crystal	symmetry	theory	elastic constant (C11) [GPa]	elastic constant (C12) [GPa]	elastic constant (C13) [GPa]	elastic constant (C33) [GPa]	elastic constant (C44) [GPa]	elastic constant (C66) [GPa]
ordered TiGa0.2Al0.8	P4/mmm	r2SCAN	220	61.3	88.0	190	123	50.8